[GGA-PBEsol] perovskite-type SrTiO3 in which calcium replaces 3 of the strontium atoms in 8 formula units, one stress-free SQS supercell, Pm symmetry, a_pc ≤ b_pc ≤ c_pc (remark: the same calculation in r2SCAN+rVV10 missed its lab check; the perovskite cell's tilts and polarity may come from its cation order; the cell is polar, so this may be a frozen ferroelectric's response; omits the quantum motion that keeps real SrTiO3 non-polar): ω_soft (E ∥ a) = 52 cm-1, soft-mode frequency (E ∥ b) = 81 cm-1, soft-mode wavenumber along c = 69 cm-1, soft-mode fraction of the ionic dielectric constant along a = 0.90, fraction of the b-axis ionic permittivity due to the soft mode = 0.20, soft-mode fraction of the ionic dielectric constant along c = 0.12
[GGA-PBEsol] rock-salt MgO with 2 Be for Mg in 16 formula units, one quasi-random cell, (111) film at -2% biaxial strain, space group P1, pseudocubic axes a ≤ b ≤ c (remark: the same calculation in r2SCAN+rVV10 missed its lab check; r2SCAN+rVV10 missed a lab check of how strain shifts anatase's soft mode): ω_soft (E ∥ a) = 379 cm-1, soft-mode frequency (E ∥ b) = 468 cm-1, soft-mode wavenumber along c = 387 cm-1, soft-mode fraction of the ionic dielectric constant along a = 0.10, fraction of the b-axis ionic permittivity due to the soft mode = 0.13, soft-mode fraction of the ionic dielectric constant along c = 0.26
[LDA] rutile-type TiO2–ZrO2 superlattice with (100) interfaces, P2 structure, 1/3 cation layers per period, no external stress, axes as in undistorted rutile (remark: the same calculation in r2SCAN+rVV10 missed its lab check; the cell is polar, so this may be a frozen ferroelectric's response; undoped rutile TiO2 comes out much too soft): ω_soft (E ∥ a) = 186 cm-1, soft-mode frequency (E ∥ b) = 154 cm-1, soft-mode wavenumber along c = 319 cm-1, soft-mode fraction of the ionic dielectric constant along a = 0.45, fraction of the b-axis ionic permittivity due to the soft mode = 0.21, soft-mode fraction of the ionic dielectric constant along c = 0.82
[r2SCAN+rVV10] anatase TiO2 with 1 La for Ti and 1 interstitial H in 16 formula units, lowest arrangement found, stress-free, space group Pm, the ideal anatase cell's axes a ≤ b (remark: this method missed its lab check): ω_soft (E ∥ a) = 258 cm-1, soft-mode frequency (E ∥ b) = 246 cm-1, soft-mode wavenumber along c = 321 cm-1, soft-mode fraction of the ionic dielectric constant along a = 0.19, fraction of the b-axis ionic permittivity due to the soft mode = 0.30, soft-mode fraction of the ionic dielectric constant along c = 0.13
[r2SCAN+rVV10] RP-phase Sr3Ti2O7, (001) film at -3% biaxial strain, space group Ccce, the ideal Ruddlesden-Popper cell's axes a ≤ b (remark: this method missed its lab check; r2SCAN+rVV10 missed a lab check of how strain shifts anatase's soft mode): ω_soft (E ∥ a) = 212 cm-1, soft-mode frequency (E ∥ b) = 212 cm-1, soft-mode wavenumber along c = 194 cm-1, soft-mode fraction of the ionic dielectric constant along a = 0.20, fraction of the b-axis ionic permittivity due to the soft mode = 0.20, soft-mode fraction of the ionic dielectric constant along c = 0.12
[LDA] SrTiO3/BaTiO3 superlattice (perovskite structure, (110) orientation), 1 and 3 cation planes in turn, stress-free, space group Pm, pseudocubic axes a ≤ b (remark: the same calculation in r2SCAN+rVV10 missed its lab check; the cell is polar, so this may be a frozen ferroelectric's response; omits the quantum motion that keeps real SrTiO3 non-polar): ω_soft (E ∥ a) = 118 cm-1, soft-mode frequency (E ∥ b) = 118 cm-1, soft-mode wavenumber along c = 83 cm-1, soft-mode fraction of the ionic dielectric constant along a = 0.11, fraction of the b-axis ionic permittivity due to the soft mode = 0.11, soft-mode fraction of the ionic dielectric constant along c = 0.15
[LDA] SrHfO3 (perovskite) with vacancy concentrations of 1/8 V_Hf and 2/8 V_O per formula unit, lowest-energy configuration found, zero stress, space group P1, pseudocubic axes with a ≤ b ≤ c (remark: the same calculation in r2SCAN+rVV10 missed its lab check): ω_soft (E ∥ a) = 224 cm-1, soft-mode frequency (E ∥ b) = 209 cm-1, soft-mode wavenumber along c = 205 cm-1, soft-mode fraction of the ionic dielectric constant along a = 0.06, fraction of the b-axis ionic permittivity due to the soft mode = 0.07, soft-mode fraction of the ionic dielectric constant along c = 0.12
[LDA] anatase TiO2 with 2 Si for Ti in 8 formula units, one quasi-random cell, stress-free, space group C2/m, the ideal anatase cell's axes a ≤ b (remark: the same calculation in r2SCAN+rVV10 missed its lab check): ω_soft (E ∥ a) = 180 cm-1, soft-mode frequency (E ∥ b) = 224 cm-1, soft-mode wavenumber along c = 224 cm-1, soft-mode fraction of the ionic dielectric constant along a = 0.19, fraction of the b-axis ionic permittivity due to the soft mode = 0.25, soft-mode fraction of the ionic dielectric constant along c = 0.21
[LDA] rutile TiO2 with 4 Ta for Ti and 1 Ti vacancy in 12 formula units, lowest arrangement found, stress-free, space group Pmmm, the ideal rutile cell's axes a ≤ b (remark: the same calculation in r2SCAN+rVV10 missed its lab check; the rutile cell can't hold a distortion that may lower it; functionals disagree on whether it's polar; undoped rutile TiO2 comes out much too soft): ω_soft (E ∥ a) = 30 cm-1, soft-mode frequency (E ∥ b) = 30 cm-1, soft-mode wavenumber along c = 57 cm-1, soft-mode fraction of the ionic dielectric constant along a = 0.57, fraction of the b-axis ionic permittivity due to the soft mode = 0.57, soft-mode fraction of the ionic dielectric constant along c = 0.80
[r2SCAN+rVV10] TiO2:Al,Sb (rutile, 1 Al_Ti + 1 Sb_Ti in 16 f.u.), lowest arrangement found, stress-free, space group Fmm2, the ideal rutile cell's axes a ≤ b (remark: this method missed its lab check; the cell is polar, so this may be a frozen ferroelectric's response; undoped rutile TiO2 comes out much too soft): ω_soft (E ∥ a) = 68 cm-1, soft-mode frequency (E ∥ b) = 68 cm-1, soft-mode wavenumber along c = 79 cm-1, soft-mode fraction of the ionic dielectric constant along a = 0.21, fraction of the b-axis ionic permittivity due to the soft mode = 0.21, soft-mode fraction of the ionic dielectric constant along c = 0.21
[r2SCAN+rVV10] SrHfO3 perovskite (2 Y_Sr + 1 Sr vacancy per 8 f.u.), cell relaxed to zero stress, most favorable configuration found, in space group Pm, pseudocubic coordinate system with a ≤ b ≤ c (remark: this method missed its lab check): ω_soft (E ∥ a) = 87 cm-1, soft-mode frequency (E ∥ b) = 206 cm-1, soft-mode wavenumber along c = 224 cm-1, soft-mode fraction of the ionic dielectric constant along a = 0.24, fraction of the b-axis ionic permittivity due to the soft mode = 0.24, soft-mode fraction of the ionic dielectric constant along c = 0.13
[GGA-PBEsol] Ge-doped rutile TiO2 (2 Ge replacing Ti in 8 formula units), stress-free P1 structure, single quasirandom configuration, undistorted rutile axes chosen so that a ≤ b (remark: the same calculation in r2SCAN+rVV10 missed its lab check; functionals disagree on whether it's polar; the cell is polar, so this may be a frozen ferroelectric's response; undoped rutile TiO2 comes out much too soft): ω_soft (E ∥ a) = 43 cm-1, soft-mode frequency (E ∥ b) = 53 cm-1, soft-mode wavenumber along c = 235 cm-1, soft-mode fraction of the ionic dielectric constant along a = 0.18, fraction of the b-axis ionic permittivity due to the soft mode = 0.35, soft-mode fraction of the ionic dielectric constant along c = 0.32
[LDA] rutile-structured TiO2 with 2 erbium substituted for titanium and 1 missing oxygen atom per 16 formula units, most stable configuration found, cell and ions fully relaxed, P1 symmetry, ideal rutile axes (a ≤ b) (remark: the same calculation in r2SCAN+rVV10 missed its lab check; the rutile cell can't hold a distortion that may lower it; the cell is polar, so this may be a frozen ferroelectric's response; undoped rutile TiO2 comes out much too soft): ω_soft (E ∥ a) = 52 cm-1, soft-mode frequency (E ∥ b) = 144 cm-1, soft-mode wavenumber along c = 52 cm-1, soft-mode fraction of the ionic dielectric constant along a = 0.14, fraction of the b-axis ionic permittivity due to the soft mode = 0.09, soft-mode fraction of the ionic dielectric constant along c = 0.56
[LDA] rutile-type TiO2 with 2 substitutional La on the Ti sublattice and 2 interstitial H per 8-formula-unit cell, lowest-energy config. found, stress = 0, SG P-1, ideal rutile axes a ≤ b (remark: the same calculation in r2SCAN+rVV10 missed its lab check; the rutile cell is probably only metastable; the rutile cell is partly reconstructed; functionals disagree on whether it's polar; undoped rutile TiO2 comes out much too soft): ω_soft (E ∥ a) = 142 cm-1, soft-mode frequency (E ∥ b) = 142 cm-1, soft-mode wavenumber along c = 80 cm-1, soft-mode fraction of the ionic dielectric constant along a = 0.26, fraction of the b-axis ionic permittivity due to the soft mode = 0.31, soft-mode fraction of the ionic dielectric constant along c = 0.20
[LDA] perovskite-type SrTiO3 in which hafnium replaces 3 of the titanium atoms in 8 formula units, single SQS, zero stress, space group P1, pseudocubic axes with a ≤ b ≤ c (remark: the same calculation in r2SCAN+rVV10 missed its lab check; the cell is polar, so this may be a frozen ferroelectric's response; omits the quantum motion that keeps real SrTiO3 non-polar): ω_soft (E ∥ a) = 82 cm-1, soft-mode frequency (E ∥ b) = 81 cm-1, soft-mode wavenumber along c = 182 cm-1, soft-mode fraction of the ionic dielectric constant along a = 0.20, fraction of the b-axis ionic permittivity due to the soft mode = 0.15, soft-mode fraction of the ionic dielectric constant along c = 0.18
[GGA-PBEsol] RP-phase Ba2ZrO4, epitaxial (001) film at -2% misfit strain, I4/mmm symmetry, axes referred to the undistorted Ruddlesden-Popper cell, a ≤ b (remark: the same calculation in r2SCAN+rVV10 missed its lab check; its symmetry isn't settled; r2SCAN+rVV10 missed a lab check of how strain shifts anatase's soft mode): ω_soft (E ∥ a) = 111 cm-1, soft-mode frequency (E ∥ b) = 111 cm-1, soft-mode wavenumber along c = 149 cm-1, soft-mode fraction of the ionic dielectric constant along a = 0.61, fraction of the b-axis ionic permittivity due to the soft mode = 0.61, soft-mode fraction of the ionic dielectric constant along c = 0.52
[GGA-PBEsol] SrSnO3 with the perovskite structure, epitaxial (001) film, -1% in-plane biaxial strain, P21/m symmetry, axes a_pc ≤ b_pc (remark: the same calculation in r2SCAN+rVV10 missed its lab check; r2SCAN+rVV10 missed a lab check of how strain shifts anatase's soft mode): ω_soft (E ∥ a) = 153 cm-1, soft-mode frequency (E ∥ b) = 144 cm-1, soft-mode wavenumber along c = 158 cm-1, soft-mode fraction of the ionic dielectric constant along a = 0.18, fraction of the b-axis ionic permittivity due to the soft mode = 0.31, soft-mode fraction of the ionic dielectric constant along c = 0.11
[LDA] anatase TiO2 with 2 In for Ti and 1 Mo for Ti in 8 formula units, lowest arrangement found, stress-free, space group P1, the ideal anatase cell's axes a ≤ b (remark: the same calculation in r2SCAN+rVV10 missed its lab check; the cell is polar, so this may be a frozen ferroelectric's response): ω_soft (E ∥ a) = 41 cm-1, soft-mode frequency (E ∥ b) = 43 cm-1, soft-mode wavenumber along c = 300 cm-1, soft-mode fraction of the ionic dielectric constant along a = 0.11, fraction of the b-axis ionic permittivity due to the soft mode = 0.24, soft-mode fraction of the ionic dielectric constant along c = 0.11
[r2SCAN+rVV10] SrTiO3 with the perovskite structure, (001) film at +2% biaxial strain, space group Ima2, pseudocubic axes a ≤ b (remark: this method missed its lab check; the cell is polar, so this may be a frozen ferroelectric's response; r2SCAN+rVV10 missed a lab check of how strain shifts anatase's soft mode; omits the quantum motion that keeps real SrTiO3 non-polar): ω_soft (E ∥ a) = 51 cm-1, soft-mode frequency (E ∥ b) = 51 cm-1, soft-mode wavenumber along c = 145 cm-1, soft-mode fraction of the ionic dielectric constant along a = 0.24, fraction of the b-axis ionic permittivity due to the soft mode = 0.23, soft-mode fraction of the ionic dielectric constant along c = 0.49
[LDA] (110)-stacked superlattice of SrO and BaO, both in the sodium chloride structure, 2 and 2 cation planes in turn, stress-free, space group Pmmn, pseudocubic axes a ≤ b (remark: the same calculation in r2SCAN+rVV10 missed its lab check): ω_soft (E ∥ a) = 63 cm-1, soft-mode frequency (E ∥ b) = 63 cm-1, soft-mode wavenumber along c = 131 cm-1, soft-mode fraction of the ionic dielectric constant along a = 0.36, fraction of the b-axis ionic permittivity due to the soft mode = 0.36, soft-mode fraction of the ionic dielectric constant along c = 0.86
[GGA-PBEsol] rutile-structured TiO2 with 2 aluminum substituted for titanium and 1 missing oxygen atom per 8 formula units, SQS, no configurational averaging, zero stress, space group: Cm, axes: ideal rutile cell, a ≤ b (remark: the same calculation in r2SCAN+rVV10 missed its lab check; undoped rutile TiO2 comes out much too soft): ω_soft (E ∥ a) = 83 cm-1, soft-mode frequency (E ∥ b) = 83 cm-1, soft-mode wavenumber along c = 184 cm-1, soft-mode fraction of the ionic dielectric constant along a = 0.14, fraction of the b-axis ionic permittivity due to the soft mode = 0.14, soft-mode fraction of the ionic dielectric constant along c = 0.16
[LDA] perovskite SrHfO3, (001) film at +3% biaxial strain, space group Pnma, pseudocubic axes a ≤ b (remark: the same calculation in r2SCAN+rVV10 missed its lab check; r2SCAN+rVV10 missed a lab check of how strain shifts anatase's soft mode): ω_soft (E ∥ a) = 103 cm-1, soft-mode frequency (E ∥ b) = 103 cm-1, soft-mode wavenumber along c = 116 cm-1, soft-mode fraction of the ionic dielectric constant along a = 0.41, fraction of the b-axis ionic permittivity due to the soft mode = 0.41, soft-mode fraction of the ionic dielectric constant along c = 0.35
[LDA] rutile-type TiO2, pseudomorphic (111) film on RuO2, Cm symmetry, referred to the ideal rutile axes with a ≤ b (remark: the same calculation in r2SCAN+rVV10 missed its lab check; its symmetry isn't settled; r2SCAN+rVV10 missed a lab check of how strain shifts anatase's soft mode; undoped rutile TiO2 comes out much too soft): ω_soft (E ∥ a) = 85 cm-1, soft-mode frequency (E ∥ b) = 85 cm-1, soft-mode wavenumber along c = 5 cm-1, soft-mode fraction of the ionic dielectric constant along a = 0.31, fraction of the b-axis ionic permittivity due to the soft mode = 0.31, soft-mode fraction of the ionic dielectric constant along c = 0.16
[LDA] rock-salt-structured MgO with Mg-site Be substitution (6 in 16 f.u.), single SQS, zero stress, space group P1, pseudocubic axes with a ≤ b ≤ c (remark: the same calculation in r2SCAN+rVV10 missed its lab check; the rock-salt cell is probably only metastable; the rock-salt cell is far from its ideal form): ω_soft (E ∥ a) = 75 cm-1, soft-mode frequency (E ∥ b) = 508 cm-1, soft-mode wavenumber along c = 251 cm-1, soft-mode fraction of the ionic dielectric constant along a = 0.38, fraction of the b-axis ionic permittivity due to the soft mode = 0.07, soft-mode fraction of the ionic dielectric constant along c = 0.13
[r2SCAN+rVV10] 8-formula-unit anatase TiO2 cell containing 2 La_Ti and 2 F_O, most stable configuration found, cell and ions fully relaxed, P-1 symmetry, ideal anatase axes (a ≤ b) (remark: this method missed its lab check; the anatase cell is partly reconstructed): ω_soft (E ∥ a) = 23 cm-1, soft-mode frequency (E ∥ b) = 82 cm-1, soft-mode wavenumber along c = 23 cm-1, soft-mode fraction of the ionic dielectric constant along a = 0.50, fraction of the b-axis ionic permittivity due to the soft mode = 0.26, soft-mode fraction of the ionic dielectric constant along c = 0.50
[LDA] perovskite SrTiO3 with 1 Zr for Ti in 4 formula units, (001) film at -2% biaxial strain, space group P4, pseudocubic axes a ≤ b (remark: the same calculation in r2SCAN+rVV10 missed its lab check; for one orientation of the dopants; the cell is polar, so this may be a frozen ferroelectric's response; r2SCAN+rVV10 missed a lab check of how strain shifts anatase's soft mode; omits the quantum motion that keeps real SrTiO3 non-polar): ω_soft (E ∥ a) = 128 cm-1, soft-mode frequency (E ∥ b) = 128 cm-1, soft-mode wavenumber along c = 181 cm-1, soft-mode fraction of the ionic dielectric constant along a = 0.52, fraction of the b-axis ionic permittivity due to the soft mode = 0.52, soft-mode fraction of the ionic dielectric constant along c = 0.27
[GGA-PBEsol] rutile-type TiO2 with 1 Al and 1 V substituted on the Ti sublattice per 8-formula-unit cell, most stable configuration found, cell and ions fully relaxed, P1 symmetry, ideal rutile axes (a ≤ b) (remark: the same calculation in r2SCAN+rVV10 missed its lab check; the cell is polar, so this may be a frozen ferroelectric's response; undoped rutile TiO2 comes out much too soft): ω_soft (E ∥ a) = 128 cm-1, soft-mode frequency (E ∥ b) = 123 cm-1, soft-mode wavenumber along c = 149 cm-1, soft-mode fraction of the ionic dielectric constant along a = 0.27, fraction of the b-axis ionic permittivity due to the soft mode = 0.24, soft-mode fraction of the ionic dielectric constant along c = 0.13
[r2SCAN+rVV10] TiO2 (anatase), C2/m film, (101) orientation, biaxial strain of -2%, with a, b, c as in ideal anatase (remark: this method missed its lab check; r2SCAN+rVV10 missed a lab check of how strain shifts anatase's soft mode): ω_soft (E ∥ a) = 214 cm-1, soft-mode frequency (E ∥ b) = 280 cm-1, soft-mode wavenumber along c = 354 cm-1, soft-mode fraction of the ionic dielectric constant along a = 0.85, fraction of the b-axis ionic permittivity due to the soft mode = 0.66, soft-mode fraction of the ionic dielectric constant along c = 0.94
[GGA-PBEsol] perovskite SrTiO3 with 1 Ti vacancy and 2 O vacancies in 4 formula units, lowest arrangement found, stress-free, space group P1, pseudocubic axes a ≤ b ≤ c (remark: the same calculation in r2SCAN+rVV10 missed its lab check; functionals disagree on whether it's polar; the cell is polar, so this may be a frozen ferroelectric's response; omits the quantum motion that keeps real SrTiO3 non-polar): ω_soft (E ∥ a) = 153 cm-1, soft-mode frequency (E ∥ b) = 163 cm-1, soft-mode wavenumber along c = 64 cm-1, soft-mode fraction of the ionic dielectric constant along a = 0.11, fraction of the b-axis ionic permittivity due to the soft mode = 0.14, soft-mode fraction of the ionic dielectric constant along c = 0.25
[r2SCAN+rVV10] anatase TiO2 with 2 In for Ti and 2 interstitial Li in 8 formula units, lowest arrangement found, stress-free, space group P1, the ideal anatase cell's axes a ≤ b (remark: this method missed its lab check): ω_soft (E ∥ a) = 232 cm-1, soft-mode frequency (E ∥ b) = 242 cm-1, soft-mode wavenumber along c = 351 cm-1, soft-mode fraction of the ionic dielectric constant along a = 0.32, fraction of the b-axis ionic permittivity due to the soft mode = 0.13, soft-mode fraction of the ionic dielectric constant along c = 0.10
[r2SCAN+rVV10] Sc-doped rutile TiO2 (3 Sc on Ti sites and 1 on interstitial sites per 16 f.u.), most stable configuration found, cell and ions fully relaxed, P1 symmetry, ideal rutile axes (a ≤ b) (remark: this method missed its lab check; the rutile cell can't hold a distortion that may lower it; undoped rutile TiO2 comes out much too soft): ω_soft (E ∥ a) = 174 cm-1, soft-mode frequency (E ∥ b) = 122 cm-1, soft-mode wavenumber along c = 273 cm-1, soft-mode fraction of the ionic dielectric constant along a = 0.19, fraction of the b-axis ionic permittivity due to the soft mode = 0.11, soft-mode fraction of the ionic dielectric constant along c = 0.10
[r2SCAN+rVV10] anatase TiO2:Mg (1 Mg replacing Ti, 1 O vacancy, 12-formula-unit cell), most stable of the configurations tested, unstressed, P1 space group, axes in the ideal anatase setting with a ≤ b (remark: this method missed its lab check): ω_soft (E ∥ a) = 281 cm-1, soft-mode frequency (E ∥ b) = 112 cm-1, soft-mode wavenumber along c = 337 cm-1, soft-mode fraction of the ionic dielectric constant along a = 0.28, fraction of the b-axis ionic permittivity due to the soft mode = 0.15, soft-mode fraction of the ionic dielectric constant along c = 0.18